First-principles data

Calculations on a neutral indium vacancy (V_In) (site 2 of 2) in ScIn2GaO6 [R3] (40-atom supercell, referenced to the pure elements) with DFT (PBE) (remark: doubtful: it includes the strain energy of another functional's geometry) yield a formation energy E_f of 7.37 eV.
With r2SCAN meta-GGA, we obtain for a neutral germanium vacancy (V_Ge) in ordered Sn0.75Ge0.25 [P-4m2] ((001) biaxial strain ε = -1.6%, 32-atom cell, Ge-rich limit) (remark: doubtful: it includes the strain energy of another functional's geometry) a formation energy E_f of 2.13 eV.
In experiments on bulk GeO2 (hexagonal, quartz type, P3121), the band gap is 6.6 eV. With HSE06 hybrid DFT, we obtain for the (0001) α-quartz GeO2 surface (7.5 Å thick) a computed minimum direct band gap of 4.692 eV.
Calculations on HfVO4 [Cmmm] with DFT (PBE) (remark: doubtful) yield a N(E) within ~0.4 eV of EF of 0.417 states/eV per atom and a spin polarization near the Fermi level of 99.26 %.
With PBE+D3(BJ), we obtain for a neutral molybdenum vacancy (V_Mo) (site 1 of 4) in ordered MoS0.25Se1.75 [P3m1] (supercell of 36 atoms) (remark: doubtful: the moment doesn't fit the electron count, so bands are partly filled on this k-mesh) a total spin magnetic moment of the cell of 0.750 μ_B and a largest local spin magnetic moment μ_spin of 0.122 μ_B.
Calculations on a neutral silicon vacancy (V_Si) (next to 1 Si and 3 Sn) in ordered Si0.5Ge0.375Sn0.125 [P3m1] (supercell of 32 atoms) with optB86b-vdW yield a computed occupied-unoccupied gap of 0.000 eV.
Calculations on the (1 0 1) FeSn2 surface [I4/mcm] (6.1 Å thick) with DFT (PBEsol) (remark: not the ground state) yield a N(E) within ~0.2 eV of EF of 0.813 states/eV per atom, a spin polarization near the Fermi level of -34.91 % and a largest local spin magnetic moment μ_spin of 2.082 μ_B.
With HSE06@PBE, we obtain for the (1 0 0) ordered Ge0.4Si0.6 surface [C2/m] (11.4 Å film with H-terminated surfaces) a computed minimum direct band gap of 1.736 eV.
With DFT (PBE), we obtain for a substitutional phosphorus impurity at the sulfur site (P_S) in alabandite (MnS) (1 of 16 replaced) (remark: not the ground state) a lattice parameter a of 5.066 Å, an average bond length at the dopant site (6 nearest neighbors) of 2.464 Å and a relative variation of the volume per atom of -2.251 %.
With HSE06 hybrid DFT, we obtain for the (100) surface of SnSiO4 [I-4] (5.3 Å film) a computed band gap Eg of 4.19 eV.
With PBE+D3(BJ), we obtain for a 2D form of Zr2TiSnN4Cl4 [Fmm2] (thickness of 3 layers) (remark: doubtful) an ionization potential (IP) of 6.62 eV.
Calculations on Ta3NbN4O4 [Cm] with DFT-LDA (remark: doubtful: it includes the strain energy of another functional's geometry) yield a formation energy from the elements of -2.19 eV per atom.
Calculations on Hf2AlRu3 [P-3m1] with DFT-LDA yield a N(E) within ~0.4 eV of EF of 0.382 states/eV per atom.
With DFT (PBEsol), we obtain for the (1 1 0) W4Ag surface [I4/mmm] (9.1 Å thick) an avg. NN distance rNN of 2.562 Å, a slab thickness d between the centres of the outermost atoms of 7.765 Å and a separation of the closest pair of atoms of 2.476 Å.
With DFT (PBEsol), we obtain for the (11-20) surface of AlBN2 [P3m1] (5.7 Å film) an avg. NN distance rNN of 1.547 Å, a slab thickness d between the centres of the outermost atoms of 4.651 Å and a separation of the closest pair of atoms of 1.447 Å.
With Stillinger-Weber (force field), we obtain for ordered Hg0.4Zn0.6Se0.2Te0.8 [Imm2] a compression modulus of 50 GPa.
With DFT-LDA, we obtain for the (0 1 0) ordered Hf0.5Zr0.5H2 surface [C2/m] (3.5 Å thick) a N(E) within ~0.2 eV of EF of 0.499 states/eV per atom.
With DFT (PBE), we obtain for a neutral germanium vacancy (V_Ge) (site 1 of 2) in ordered Hf0.5Zr0.5GeO4 [I-4] (supercell of 24 atoms) an avg. 1NN radial relaxation around the defect (+ outward, − inward) of 0.185 Å and a maximum change in position of a host atom of 0.198 Å.
With HSE06 hybrid DFT, we obtain for a substitutional sulfur impurity at the selenium site (S_Se) (3-fold site) in Nb4VSe8 [P6_3/mmc] (1 of 16 replaced) a total spin magnetic moment of the cell of 4.481 μ_B and a largest local spin magnetic moment μ_spin of 1.947 μ_B.
Calculations on ordered Mg0.5Cd0.5Se [R-3m] with DFT (PBEsol) yield a lattice parameter a of 3.929 Å, a c lattice constant of 19.20 Å, a theoretical density of 5.721 g/cc, an avg. NN distance rNN of 2.759 Å and a separation of the closest pair of atoms of 2.743 Å.
Calculations on the (11-20) LiGaAsI surface [R3m] (6.2 Å thick) with HSE06@PBE yield a computed band gap Eg of 1.60 eV.
With HSE06@PBE, we obtain for the (1 1 1) SnF2 surface [Fm-3m] (10.0 Å thick) an ionization potential (IP) of 6.47 eV.
Calculations on the (11-20) surface of In2GaAlN4 [P3m1] (5.1 Å film) with DFT (PBE) yield a specific surface energy of 1.38 J/m2.
Calculations on a sheet of Sn4SeS3 [Pm] (1 layer) with DFT (PBEsol) yield an EA of 3.46 eV.
With r2SCAN meta-GGA, we obtain for a (001)-cut slab of AuSn4 (around 10 Å in thickness) a computed band gap Eg of 0.00 eV.
Calculations on a 2D form of ordered As2Se0.5S2.5 with HSEsol (remark: doubtful: it includes the strain energy of another functional's geometry) yield an alloy formation energy referenced to the corresponding As2Se3 and As2S3 sheets of -4.871 meV/atom.
When CuI (F-43m) is measured, the electron affinity is 3 eV. Calculations on the (1 1 0) γ-CuI surface [F-43m] (10.5 Å thick) with DFT (PBEsol) yield an EA of 3.11 eV.
With PBE+D3(BJ), we obtain for HfVS4 [P2/m] a formation energy from the elements of -1.27 eV per atom.
With DFT (PBEsol), we obtain for the (10-11) surface of GeP3 [R-3m] (15.4 Å film) an avg. NN distance rNN of 2.286 Å, a slab thickness d between the centres of the outermost atoms of 12.76 Å and a separation of the closest pair of atoms of 2.213 Å.
Calculations on RbYS2 [R-3m] with DFT (PBEsol) (remark: doubtful: it includes the strain energy of another functional's geometry) yield a formation energy from the elements of -1.92 eV per atom.
Calculations on a 2D form of ordered W0.5Mo0.5STe (biaxially strained in-plane by +2.4%) with r2SCAN meta-GGA yield an ionization potential (IP) of 5.28 eV.
With DFT (PBE), we obtain for a neutral In vacancy (next to 3 As and 1 Sb) in In2AsSb [P3m1] (under +1% of biaxial strain in the (0001) plane, 36-atom cell) an avg. 1NN radial relaxation around the defect (+ outward, − inward) of -0.256 Å and a maximum change in position of a host atom of 0.470 Å.